PET-OMat-S (machine-learned potential) gives AuNi₂VS₄ (P4̄2m) an elastic stiffness constant C44 of 10.39 GPa, a Poisson's ratio (Voigt–Reuss–Hill average) of 0.309, a longitudinal acoustic velocity (polycrystalline average) of 3.717 km s⁻¹, a v_t (polycrystal) of 1.956 km s⁻¹ and an elastic Debye temperature θ_D of 238.0 K.
HSEsol gives Sn₂PtSe₆ (C2/m) a computed band gap of 0.97 eV.
GGA-PBEsol predicts that Al₂Ge₂Te₇ (C2/m) (on the lattice of Ga2Ge2Te7) has an average nearest-neighbor distance of 2.658 Å and an avg. NN distance at the Al site (4 neighbors) of 2.665 Å.
SevenNet-0+D3(BJ) (machine-learned potential) gives ordered Sn₀.₅Si₂.₅N₄ (F4̄3m) an enthalpy of formation of -0.85 eV/atom.